Simulation summary

entrance-channel complex of the gas-phase CuI + SiH₂Cl₂ → Cu(SiHCl₂) + HI silylation, S = 0 by ωB97X-D3(BJ) => H-I bond distance (bond that forms during the reaction) 4.14 Å, H-I Mayer bond order (bond formed by the reaction) 0.00
tetragonal strontium titanium oxide (space group I4/mcm), Rh_{Ti} defect, spin state with total moment 1 μB for defect charge 0 and 0 μB for defect charge -1 by DFT-HSE06 (remark: depends on the cell's size; may include a distortion of the host itself; such values missed their lab check) => lattice relaxation energy in charge state 0, starting from the relaxed structure of charge state -1 0.82 eV, electron–phonon coupling strength (Huang–Rhys factor) in charge state 0, from the geometry of charge state -1 14, effective phonon energy ħΩ in charge state 0, along the 0/-1 configuration coordinate 48 meV, lattice relaxation energy in charge state -1, starting from the relaxed structure of charge state 0 0.85 eV, electron–phonon coupling strength (Huang–Rhys factor) in charge state -1, from the geometry of charge state 0 14, effective phonon energy ħΩ in charge state -1, along the 0/-1 configuration coordinate 50 meV
amorphous In-Ga oxide (In:Ga = 2:1), Ga atom (bonded to 4 O; 3.71 Å from the defect) at interstitial H (charge -1; as H on metal; nearest metals Ga at 1.6 Å, In at 2.3 Å, In at 2.9 Å, In at 3.5 Å and In at 3.6 Å) by DFT-r2SCAN (remark: such values missed their lab check; a learned potential made the glass; usually not the lowest form at this charge; includes a lasting rearrangement of the glass) => C_Q (e²qQ/h) of ⁷¹Ga 22.0 MHz, quadrupole asymmetry parameter η 0.10
GaN(10-10), with one F on each top Ga and one H on each top N, etch step *NH + HI(g) → I (on 1 Ga) + *NH-H (HI splitting its H-I bond), 0.99 nm² cell by transition-state theory on RPBE//r²SCAN+rVV10 (remark: not checked against measurements) => log base 10 of the number of barrier crossings per second per open site from the gas at 25 °C and 1 Torr -36.0, log base 10 of the number of barrier crossings per second per open site from the gas at 250 °C and 1 Torr -19.6, log base 10 of the number of barrier crossings per second per open site from the gas at 600 °C and 1 Torr -10.7
amorphous oxide with a metal composition of In:Ga:Zn = 2:1:3, Zn atom (bonded to 4 O; 3.38 Å from the defect) at an O vacancy (charge 0; the missing O was bonded to 1 Ga and 3 Zn; nearest metals Ga at 1.6 Å, Zn at 1.7 Å, Zn at 1.9 Å, Zn at 2.4 Å and Zn at 3.4 Å) by DFT-r2SCAN (remark: such values missed their lab check; a learned potential made the glass) => ⁶⁷Zn quadrupole coupling constant (C_Q) 14.3 MHz, quadrupole asymmetry parameter η 0.69
oxidation of the Si–Si bond in the silicon cluster model Si(SiH₃)(OH)₂-SiH₃ by HO₂⁻ in aqueous solution, etchant 1 mol dm⁻³, 1 additional explicit solvent water, stepwise oxidation by ωB97M-V/C-PCM//B3LYP-D4 (remark: this method missed its lab check; no saddle was found, so a constrained structure stands in for it; with so few waters the separated reactants lie too high, so the etchant seems too reactive) => G(TS1) − G(separated reactants) for Si–O formation at 25 °C -1.6 kJ mol⁻¹
clean silver (111) surface, ordered monolayer of the phosphonic acid C6H2F5O3P (R-PO(OH)2 → RPO3H* + ½ H2, R = pentafluorophenyl), coverage 2.78 molecules nm⁻², 1 per surface cell by rev-vdW-DF2 (remark: this kind of calculation missed its lab check; such changes were mostly too negative) => work function shift relative to the uncoated surface 0.72 eV
amorphous oxide with a metal composition of In:Ga:Zn = 5:1:6, In atom (with a share of the trapped electrons; neighbours O at 2.10, 2.10 and 2.19 Å; nearest metal In at 3.02 Å; 1.81 Å from the defect) at an O vacancy (charge 0; the missing O was bonded to 2 In and 2 Zn; nearest metals In at 1.8 Å, In at 1.9 Å, Zn at 2.0 Å, Zn at 2.6 Å and Ga at 3.7 Å) by DFT-r2SCAN (remark: a learned potential made the glass) => defect-induced increase in the s-electron population of the atom's sphere 0.14
transition state of the gas-phase protolysis Ni(CH2CHCH2)Cp + (CH3)3CNH2 → Ni((CH3)3CNH)Cp + CH3CHCH2, along the singlet reaction coordinate by ωB97X-D3(BJ) => Ni-C distance (breaking bond) 2.08 Å, MBO of the breaking Ni–C bond 0.93, H-N distance (breaking bond) 1.41 Å, MBO of the breaking H–N bond 0.31, forming Ni–N bond length 1.89 Å, MBO(Ni···N) for the bond being formed 0.70
stannic sulfide (SnS₂) (space group P-3m1), 1T, tensile strain along [0001] with all other stresses allowed to relax by optB88-vdW => true tensile stress at 13.4% strain 1.46 GPa, true tensile stress at 15% strain 1.43 GPa, true tensile stress at 17.5% strain 1.41 GPa
hydroxylated (-111) face of monoclinic-phase ZrO₂ bearing 4.5 bridging OH groups per square nanometer, N atom (in C16H41HfN4; bonded to H, 2 C and Hf; donating an H bond to O) of reacted Hf(NEt2)4 (turned into C16H41HfN4 (with H from the slab, on O)), surface concentration Γ = 0.56 nm⁻² by r²SCAN+rVV10 (remark: other products may be lower) => nitrogen–hydrogen bond length 1.04 Å, shortest N–C bond length 1.48 Å, length of the longest nitrogen–carbon bond 1.49 Å, nitrogen–hafnium bond length 2.40 Å, H···A contact length of the donated hydrogen bond (A = O) 1.79 Å, height along the surface normal, measured from the adsorbate-free slab's topmost heavy atom 2.2 Å
host O atom near the interface of GeO₂ on Ge(001), 0.6 Å into the amorphous GeO2 from interface 1, total charge +1, reaction: H in a bond of the channel → H on the interface's O by HISS (remark: one path at one site in one model; an end point may not be fully relaxed; more than one step, with one saddle converged; not checked against measurements) => ETS − EFS 2.33 eV
a regular C-O bond near the interface of SiO2 on 4H-SiC(1-100), 0.4 Å into the amorphous SiO2 from interface 1, total charge 0, reaction: C-O + H2O → C-OH + H-O by DFT-r2SCAN (remark: one path at one site in one model; may include a change elsewhere in the stack; the products have a lower arrangement; not checked against measurements) => final-state energy relative to the isolated neutral site and gas-phase H₂O 0.91 eV
4H-carborundum (space group P6₃mc), Oᵢ–Ti_{Si} complex, 4H polytype, charge +1, spin 1/2, on the quasi-cubic site of Si, about Cs symmetry, nucleus: O with 1 C at 1.37 Å, 1 Si at 1.69 Å and 1 Ti at 1.93 Å, part of the defect, 1.37 Å from the atom with the most spin by PBEsol on HSE06 geometries => ¹⁷O hyperfine coupling (Axx + Ayy + Azz)/3 -0.24 MHz, ¹⁷O anisotropic hfi parameter (A∥ − a)/2 -9.53 MHz, ¹⁷O quadrupolar coupling constant CQ 8.24 MHz, N↑ − N↓ in the atom's Voronoi cell 0.059 electrons
amorphous In-Ga-Zn oxide (In:Ga:Zn = 1:1:4), O atom (bonded to 1 In and 2 Ga; 3.22 Å from the defect) at interstitial H (charge -1; as a hydroxyl; nearest metals Ga at 2.4 Å, Ga at 2.6 Å, Ga at 2.6 Å, Zn at 2.7 Å and Zn at 2.8 Å) by LAK on r²SCAN geometries (remark: such values missed their lab check; a learned potential made the glass; it may ionize in a larger cell; metals trap two of the electrons, and in HSE06 such forms are almost never as stable as charge +1; includes a lasting rearrangement of the glass) => oxygen-17 quadrupolar coupling C_Q 4.36 MHz
polar dissociation of gaseous MgCl(NiPr₂) under electron impact (negative ion: MgCl⁻, positive ion: rearranged NiPr₂⁺) by PBE0-D3(BJ)//ωB97X-D3(BJ) (remark: not checked against measurements) => thermodynamic threshold (T = 0 K) 6.03 eV